[HSE06] ordered Hf0.5Zr0.5O2 in Pc, complex of Mg on the Hf site and C on the O site (MgHf–CO), polar orthorhombic phase, Hf and Zr in alternate (001) planes, charge -1, spin 1/2, on the O site with 2 Hf and 1 Zr at a mean 2.11 Å, about C1 symmetry, nucleus: Zr with 6 O at 2.06 to 2.44 Å and 1 C at 2.31 Å, 2.31 Å from the atom with the most spin: quadrupole coupling eQVzz/h of ⁹¹Zr = 34.8 MHz, field-gradient asymmetry η = 0.75, net spin on the atom (in its Voronoi cell) = 0.039 electrons, net s spin on the atom (in its PAW sphere) = 0.008 electrons, net p spin on the atom (in its PAW sphere) = 0.002 electrons, net d spin on the atom (in its PAW sphere) = 0.022 electrons